Task: estimate the HSE06-D3//r2SCAN+rVV10 result for PH3 on the bare MgO(100) surface (adsorbed without dissociation, 0.71/nm²) (remark: not checked against measurements).
Answer: E_ads (negative for stable adsorption) -0.48 eV

Task: estimate the ωB97M-V/SMD//B3LYP-D4 with no outer waters result for the aqueous conversion of [HfF(H2O)7]³⁺ (dodecahedral, singlet) to [HfF(H2O)8]³⁺ (tricapped trigonal prismatic, singlet) (water gained or lost referenced to the liquid) (remark: not checked against measurements).
Answer: standard Gibbs energy change at 25 °C 23.5 kJ mol⁻¹

Q: What does r2SCAN+rVV10 give for an unsupported (001) nanosheet of 8 cation layers taken from the Pbcn polymorph of GeO2 (isostructural with α-PbO2) (Miller indices referred to a 4.3 × 5.3 × 4.8 Å cell, clean surface) (remark: not checked against measurements)?
A: The avg. bond length of surface O (CN = 2) is 1.80 angstrom and the ⟨q_Bader⟩ of surface O_2c is -1.21 e.

Task: estimate the r2SCAN+rVV10 result for Pt(MeCp)Me3 adsorbed on fluorinated α-Al2O3(0001), with 15.3 bridging F per nm² (adsorbed without dissociation, 0.73/nm²) (remark: not checked against measurements).
Answer: E_ads (negative for stable adsorption) -0.47 eV